Ba$_2$TiSnO$_6$ (Fm-3m) by r²SCAN => ion-clamped dielectric constant 4.87, lowest zone-centre optical mode frequency 127 cm^-1, highest optical phonon frequency for q → 0 including the nonanalytic term 755 cm^-1
yttrium sesquibromide (Y$_2$Br$_3$) (C2/m) by r²SCAN => ion-clamped dielectric constant 6.93
La$_2$SnS$_4$ (I-42d) by r²SCAN => ion-clamped dielectric constant 9.15
K$_2$TeI$_2$Cl$_4$ (C2/m) by r²SCAN => ion-clamped dielectric constant 3.91
KTa(PO$_4$)$_2$ (C2/m) by r²SCAN => ion-clamped dielectric constant 2.89
KLaO2 (R-3m) by r²SCAN => ion-clamped dielectric constant 3.47, frequency of the lowest-lying optical mode 90 cm^-1, highest optical phonon frequency for q → 0 including the nonanalytic term 490 cm^-1, frequency of K vibrating in phase with its periodic images 127 cm^-1
KAgO (I4/mmm) by r²SCAN => ion-clamped dielectric constant 3.66, frequency of the lowest-lying optical mode 47 cm^-1, highest optical phonon frequency for q → 0 including the nonanalytic term 547 cm^-1, frequency of K vibrating in phase with its periodic images 139 cm^-1
La$_2$CBr$_2$ (R-3m) by r²SCAN => ion-clamped dielectric constant 7.14
alpha-zirconium nitride iodide (Pmmn) by r²SCAN => ion-clamped dielectric constant 5.84
GaGeTe (R-3m) by r²SCAN => ion-clamped dielectric constant 10.51
lanthanum aluminate (LaAlO$_3$) (I4/mcm) by r²SCAN => ion-clamped dielectric constant 4.40, lowest zone-centre optical mode frequency -29 cm^-1, highest optical phonon frequency for q → 0 including the nonanalytic term 769 cm^-1; vs observed: LaAlO3 (phase not stated): electronic permittivity = 4
LiSnAsTe (Pca21) by r²SCAN => ion-clamped dielectric constant 8.52, lowest zone-centre optical mode frequency 35 cm^-1, highest optical phonon frequency for q → 0 including the nonanalytic term 340 cm^-1
CaBiO$_2$Cl (P2$_1$/m) by r²SCAN => ion-clamped dielectric constant 3.78, lowest zone-centre optical mode frequency 70 cm^-1, highest optical phonon frequency for q → 0 including the nonanalytic term 621 cm^-1, mean polar phonon frequency 110 cm^-1
Sr$_2$RhTaO$_6$ (P2$_1$/c) by r²SCAN => ion-clamped dielectric constant 5.69, frequency of the lowest-lying optical mode 73 cm^-1, highest optical phonon frequency for q → 0 including the nonanalytic term 840 cm^-1, highest principal index of refraction 2.39, largest principal value of Z*(Ta) 8.17 e
Tl2Ac2SnTe5 (Cm) by r²SCAN => ion-clamped dielectric constant 9.81
Cs2SnGeBr6 (Cm) by r²SCAN => ion-clamped dielectric constant 5.94